DFT results

Within ωB97M-V//r2SCAN+rVV10, RuO$_4$ adsorbed on OH-terminated amorphous SiO$_2$ (4.1 OH nm⁻²) (coverage 0.69 per nm², intact) (remark: the same calculation in r2SCAN+rVV10 missed its lab check; one small patch, and a learned potential made the glass; the surface is metastable, as it has a lower form) is found to have a binding energy to the surface (negative if bound) of -0.62 eV.